{"formula": "Cl8IrNa2Tl", "sg": "P2/m, #10", "xc": "r2SCAN + SOC", "valence spin splitting [meV]": 0.00, "valence spin splitting coefficient α [eV Å]": 0.00, "conduction spin splitting [meV]": 0.00, "conduction spin splitting coefficient α [eV Å]": 0.00}
{"formula": "LaYW2C3", "sg": "Cm", "xc": "r²SCAN", "colour CIELAB (L*)": 71, "colour CIELAB (a*)": 6, "colour CIELAB (b*)": 3, "colour CIELAB (C*)": 7}
{"formula": "Cl8H2INa", "sg": "C2/m, #12", "xc": "r2SCAN+rVV10", "hole mass (along b) [m_e]": 2.7, "hole mass (at 12° from the normal to the bc plane) [m_e]": 15, "hole mass (at 12° from c) [m_e]": 47}
{"formula": "BrO2SbSr", "sg": "Cmcm, #63", "xc": "r²SCAN", "volume [Å³/atom]": 20.1}
{"formula": "Ni2OTi4", "sg": "Fd-3m, #227", "xc": "r²SCAN", "remark": "metallic, and in good metals electrons carry most of the heat", "bulk over shear modulus": 1.71, "longitudinal sound speed [km/s]": 7.11, "transverse sound speed [km/s]": 4.07, "mean sound speed [km/s]": 4.52, "Debye temperature [K]": 575, "minimum lattice thermal conductivity [W/(m K)]": 1.5}
{"formula": "Ge4MgRh3Y2", "sg": "P-4m2, #115", "xc": "r²SCAN", "interband ε2 (0.5 eV)": 73, "interband ε2 (0.75 eV)": 53, "interband ε2 (1 eV)": 30, "interband ε2 (1.25 eV)": 21, "interband ε2 (1.5 eV)": 16, "interband ε2 (2 eV)": 10}
{"formula": "GaNbNiRu", "sg": "I-4m2, #119", "xc": "r²SCAN", "permittivity at 633 nm (ε1)": 9.4, "permittivity at 633 nm (ε2)": 34}
{"formula": "BaS2Se", "sg": "C2/c, #15", "xc": "r2SCAN+rVV10 shifted to the HSE06 gap", "calculated onset above band gap [eV]": 0.40, "onset of direct absorption at 10 per μm [eV]": 3.18, "direct absorption at 589 nm [per μm]": 1.1, "efficiency of an ideal solar cell 0.5 μm thick by direct absorption [%]": 15.7}
{"formula": "AsMnO6Pd", "sg": "C2/c, #15", "xc": "r2SCAN+U", "calculated band gap [eV]": 0.35}
{"formula": "Zr2NbIn", "sg": "P4/mmm", "xc": "r²SCAN", "permittivity at 633 nm (ε1)": -1.2, "permittivity at 633 nm (ε2)": 23}
{"formula": "Ag2Au2La", "sg": "I4/mmm, #139", "xc": "r²SCAN", "resistivity times mean free path along worst axis [×10⁻¹⁶ Ω m²]": 20.0}
{"formula": "BaF8Mo2", "sg": "Immm, #71", "xc": "HSE", "calculated band gap [eV]": 4.23}
{"formula": "Au4Cu3Pd", "sg": "P4/mmm, #123", "xc": "r²SCAN", "formation energy [eV/atom]": -0.08}
{"formula": "NpS3Tl3", "sg": "P21/m, #11", "xc": "r2SCAN+rVV10", "mean Bader basin volume (Tl) [Å³]": 33.7, "mean Bader basin volume (Np) [Å³]": 20.4, "mean Bader basin volume (S) [Å³]": 27.2}
{"formula": "BFeH5NO9P2", "sg": "P21/c, #14", "experimental value": "density 2.618 g/cm³ (monoclinic, calculated from X-ray cell)", "xc": "r2SCAN+U", "energy above hull [meV/atom]": 0.0, "density [g/cm³]": 2.60}
{"formula": "Zn2MnTaO6", "sg": "P1", "xc": "r2SCAN+U", "formation energy [eV/atom]": -2.28}
{"formula": "Cs2P2Pt", "sg": "Cmcm, #63", "xc": "r2SCAN+rVV10", "electrons per atom (filled shells, Cs 5p)": 5.9, "band centre from the valence band top (filled shells, Cs 5p) [eV]": -9.90, "electrons per atom (filled shells, Pt 5d)": 9.0, "band centre from the valence band top (filled shells, Pt 5d) [eV]": -2.87, "electrons per atom (filled shells, P 3p)": 3.9, "band centre from the valence band top (filled shells, P 3p) [eV]": -3.12}
{"formula": "Ge2PTe3Y6", "sg": "C2/m, #12", "xc": "r2SCAN+rVV10", "reflectance (450 nm) [%]": 32, "reflectance (550 nm) [%]": 34, "reflectance (633 nm) [%]": 37, "reflectance (650 nm) [%]": 37}
{"formula": "P6Pr2Sr3U", "sg": "C2/m, #12", "xc": "r2SCAN+rVV10", "remark": "4f levels left out", "calculated band gap [eV]": 0.72}
{"formula": "Rh5Pt7", "sg": "C2/m", "xc": "r²SCAN", "states at the Fermi level per eV per atom of its element (Rh 4d)": 1.86, "states at the Fermi level per eV per atom of its element (Pt 5d)": 1.21}
{"formula": "NiCu3Au4", "sg": "Pmmm", "xc": "r²SCAN", "absorption of a small sphere in water (400 to 700 nm) [μm²/μm³]": 23, "absorption of a small sphere in water (700 to 1350 nm) [μm²/μm³]": 3.5}
{"formula": "Ag3Al2Ca", "sg": "P6/mmm, #191", "xc": "r²SCAN", "mean Bader charge (Ca) [e]": 1.42, "mean Bader charge (Ag) [e]": -1.08, "mean Bader charge (Al) [e]": 0.91}
{"formula": "AgAlS2", "sg": "R-3m", "xc": "r2SCAN shifted to the HSE06 gap", "onset of direct absorption at 1 per μm [eV]": 3.20, "calculated onset above band gap [eV]": 0.55, "onset of direct absorption at 10 per μm [eV]": 3.63, "direct absorption at 589 nm [per μm]": 0.00, "efficiency of an ideal solar cell 0.5 μm thick by direct absorption [%]": 2.0}
{"formula": "CaF6HgK2", "sg": "P21/c, #14", "xc": "r²SCAN", "electron effective mass [m_e]": 0.82}